Formula  Space group  Case  Method  Result
trigonal CoCuIn3  P3m1  -  DFT (PBE)  lattice constant a 4.486 angstrom; c-axis length 5.393 angstrom; theoretical density 8.251 g/cm3; mean NN distance 2.658 angstrom; smallest first-neighbour distance of indium 2.641 angstrom; first-shell In bond distance (max.) 3.357 angstrom
monoclinic Pd2Ni2GeSi3  Pm  +1.5% isotropic strain within the (001) plane  WC  V/N 14 Å^3/atom
HfTiZr2O8  P-42m  -  HSE06 hybrid DFT  computed smallest direct gap 5.080 eV
monoclinic Ta6WSi7  C2/m  -  r2SCAN meta-GGA  computed E_gap 0.0 eV